DFT results

MACE-MPA-0+D3(BJ) (machine-learned potential) predicts that an yttrium-for-strontium substitution (12-fold site) in n = 2 Ruddlesden–Popper Sr3Ti2O7 (1 in 6) has a substitution energy of -0.51 eV.
PBE gives a carbon-for-nitrogen substitution in γ-trigermanium tetranitride [Fd-3m, #227] (1 in 16) a substitution energy of 2.86 eV.
PBEsol gives a gallium-for-silicon substitution (next to 4 Mo, 5 Si and 1 W) in Mo2 Si6 W1 [C222, #21] (1 in 24) a substitution energy of 0.23 eV.
PET-OMAD-S (machine-learned potential) gives a vanadium-for-tantalum substitution in C4 Nb3 Ta1 [Pmm2, #25] (1 in 4) a substitution energy of 0.54 eV.
PET-MAD-S 1.6 (machine-learned potential) predicts that Cd substituting for In in PdIn [R-3m] (1 in 16) has a substitution energy of 0.26 eV.
PBE gives a boron-for-germanium substitution in C1 Ge3 Si4 [P-43m, #215] (1 in 12) (remark: doubtful: it includes the strain energy of another functional's geometry) a substitution energy of -0.03 eV.
PBE predicts that an indium-for-germanium substitution (site 4 of 4) in Ge2 S1 Te1 [Cm, #8] (1 in 16) (remark: doubtful: it includes the strain energy of another functional's geometry) has a substitution energy of -0.01 eV.
PET-OMat-S (machine-learned potential) gives a copper-for-silver substitution in Ag1 Al2 Co1 [P4/mmm, #123] (under -3% of biaxial strain in the (001) plane (on the ordered crystal's own axes), 1 in 8) a substitution energy of -0.17 eV.
PBE+D3(BJ) predicts that As substituting for Te (site 3 of 4) in WTe2 [Pmn21] (1 in 16) has a substitution energy of 0.31 eV.
optB88-vdW gives a sulfur-for-bromine substitution in a sheet of Br2 Ca2 Cu1 O2 (1 in 8) (remark: doubtful: it includes the strain energy of another functional's geometry) a substitution energy of 1.75 eV.
r2SCAN predicts that an aluminum-for-germanium substitution in Ge1 Si3 [P3m1, #156] (under -1.5% of biaxial strain in the (0001) plane, 1 in 9) (remark: doubtful: it includes the strain energy of another functional's geometry) has a substitution energy of 0.75 eV.
PBEsol predicts that V substituting for W (site 2 of 3) in TiW3Al2C2 [P3m1] (1 in 12) has a substitution energy of -1.34 eV.
PBE+D3(BJ) gives a bromine-for-selenium substitution (site 1 of 2) in Hf1 S1 Se1 [P-3m1, #164] (1 in 16) a substitution energy of -0.33 eV.
PET-OMat-S (machine-learned potential) gives a cadmium-for-gallium substitution in Ga2 N5 Sc2 Y1 [R-3m, #166] (1 in 6) a substitution energy of 2.07 eV.
LDA gives a tungsten-for-rhenium substitution (12-fold site) in N1 Re3 [Amm2, #38] (under +3% of biaxial strain in the (11-20) plane, 1 in 24) (remark: doubtful: it includes the strain energy of another functional's geometry) a substitution energy of 0.13 eV.
r2SCAN predicts that a silver-for-nickel substitution in Co1 Fe2 Ni2 [I4/mmm, #139] (1 in 10) (remark: doubtful: it includes the strain energy of another functional's geometry) has a substitution energy of 1.18 eV.